First-principles data

Task: estimate the r2SCAN shifted to the HSE06 gap result for FrPd₂F₅ in Imma.
Answer: refractive index at long wavelengths 1.79, electronic permittivity 3.22, refractive index at 589 nm 1.87, birefringence at long wavelengths 0.100, birefringence at 589 nm 0.118 and onset of direct absorption at 1 per μm 2.81 eV